DFT results

hexagonal ZrRhAl [P-62m]
functional: r2SCAN
quadrupole coupling size (Al): 2.29 MHz
highest NQR line (Al): 0.653 MHz

tetragonal Y₂Rh₂Pd [P4/mbm]
functional: r2SCAN
quadrupole coupling size (Pd): 134 MHz
highest NQR line (Pd): 40.3 MHz

CsRuSe2 [C2/c]
functional: r2SCAN+rVV10
quadrupole coupling size (Ru): 136 MHz
highest NQR line (Ru): 40.9 MHz
field gradient Vzz (Se): -14.3 ×10²¹ V/m²
field gradient's asymmetry (Se): 0.37

Ir2Te2BrCl [Pmm2]
functional: r2SCAN+rVV10
quadrupole coupling size (Cl): 29.6 MHz
highest NQR line (Cl): 15.5 MHz

monoclinic NaOsH₂Cl₈ [C2/m]
functional: r2SCAN+rVV10
quadrupole coupling size (H): 0.150 MHz
highest NQR line (H): 0.114 MHz

monoclinic Zn₂CoF₆ [C2/c]
functional: r2SCAN+U
quadrupole coupling size (Co): 87.0 MHz
highest NQR line (Co): 18.1 MHz

tetragonal Hf₂TaRu₅Si₂ [P4/mbm]
functional: r2SCAN
quadrupole coupling size (Ta): 91.8 MHz
highest NQR line (Ta): 19.7 MHz
field gradient Vzz (Si): -1.26 ×10²¹ V/m²
field gradient's asymmetry (Si): 0.21

Ba2PdCu3Sb4 [P-4m2]
functional: r2SCAN
quadrupole coupling size (Pd): 16.5 MHz
highest NQR line (Pd): 4.94 MHz